1. (11-20) Ca4N2BrI surface (space group R-3m), 9.3 Å thick layer: r2SCAN meta-GGA electron affinity 1.91 eV
2. PbCa2Br6, neutral lead-on-calcium antisite defect in a sheet, cell size N_atoms = 27: HSEsol electron affinity 3.45 eV
3. HfSnS3Se (space group Imm2), (110) surface, 10.4 Å film: HSE06 hybrid DFT electron affinity 4.89 eV
4. (100) ZnHg2S3 surface (space group Cmc21), 6.0 Å thick layer: PBEsol+SOC electron affinity 4.32 eV
5. (100) Ir2NbYSb2 surface (space group Pmn21), 8.9 Å thick layer: r2SCAN meta-GGA electron affinity 3.96 eV
6. GeAsSe (space group C2/m), 2D sheet, 3-layer slab: HSE06+D3 electron affinity 3.99 eV
7. PtSn4S3Se7 (space group Cm), 2D sheet, 2-layer slab: HISS (remark: doubtful) electron affinity 5.16 eV
8. CaZnTeO5 (space group C2/c), (010) surface, 9.2 Å film: HSE06 hybrid DFT electron affinity 3.75 eV
9. BiSbS2I2 (space group Pmn21), 2D sheet, 2-layer slab: DFT-LDA electron affinity 4.18 eV
10. In3PAs2 (space group Imm2), (100) surface, 4.3 Å film: r2SCAN meta-GGA electron affinity 3.48 eV
11. Ca2W2N5 (space group C2/m), (110) surface, 14.0 Å film: optB88-vdW electron affinity 2.11 eV
12. (010) HgCd4SeTe4 surface (space group Cm), 4.5 Å thick layer: HSE06 hybrid DFT electron affinity 3.29 eV
13. Zn2In2O5 (space group R3m), (11-20) surface, 5.2 Å film: N12 electron affinity 4.31 eV
14. (101) tetragonal yttrium niobate surface, 9.3 Å thick layer: HSE06 hybrid DFT electron affinity 1.20 eV
15. GaTaO4 (space group C2/m), (100) surface, 18.0 Å film: r2SCAN meta-GGA electron affinity 2.68 eV
16. (11-20) In4N3As surface (space group P3m1), 5.5 Å thick layer: N12 electron affinity 4.39 eV
17. RbBS2, (11-20) film, about 8 Å thick: r2SCAN meta-GGA electron affinity 1.13 eV
18. La2WN4 (space group Fddd), (001) surface, 6.6 Å film: GGA-PBEsol electron affinity 3.68 eV
19. GaAl4AsSb4 (space group R3m), (11-20) surface, 8.6 Å film: HSE06 hybrid DFT electron affinity 3.91 eV
20. La3CuO6 (space group P2/m), (110) surface, 6.3 Å film: HSE06 hybrid DFT electron affinity 3.49 eV
21. (110) PtCaP surface (space group Pmc21), 11.5 Å thick layer: HSE06 hybrid DFT electron affinity 3.45 eV
22. calcium peroxide (CaO2) (space group Immm), (001) slab, 6.8 Å thick layer: GGA-PBEsol electron affinity 2.13 eV
23. In2Sb4Se4Te5 (space group Cm), 2D sheet, 2-layer slab: optB86b-vdW electron affinity 4.98 eV
24. (100) AlInO3 surface (space group Pnma), 5.2 Å thick layer: TASK electron affinity 3.35 eV